Calculated properties

KH2CoPO5 (space group Pmn21), As substituting for P, 1 in 4; PBEsol; energy of substitution 3.9 eV
zinc-blende HgTe, substitutional Fe impurity at the Hg site, 1-in-16 replacement; PET-OMat-S (machine-learned potential); energy of substitution 0.9 eV
hexagonal VS (space group P-6m2), substitutional In impurity at the vanadium site, 1-in-18 replacement; LDA (remark: doubtful: it includes the strain energy of another functional's geometry); energy of substitution 4.8 eV
rhombohedral LiLuC<sub>2</sub>O<sub>6</sub> (space group R-3), substitutional Hg impurity at the Li site, 1-in-4 replacement; PET-OMat-S (machine-learned potential); energy of substitution 4.9 eV
ZrTi4N2 (space group R-3m), Fe substituting for Ti (site 2 of 2), 1 in 16; r²SCAN+rVV10; energy of substitution 2.0 eV
monoclinic InNbO<sub>4</sub> (space group P2/c), substitutional Pb impurity at the Nb site, 1-in-4 replacement; PBEsol; energy of substitution 8.7 eV
trigonal Mg<sub>3</sub>Cd<sub>2</sub>HgS<sub>6</sub> (space group P3m1), substitutional Au impurity at the Hg site, 1-in-4 replacement; PET-OMat-S (machine-learned potential); energy of substitution 0.8 eV
orthorhombic CaCuIn<sub>2</sub> (space group Cmcm), substitutional Sr impurity at the Ca site, 1-in-8 replacement; PET-OMat-S (machine-learned potential); energy of substitution 0.1 eV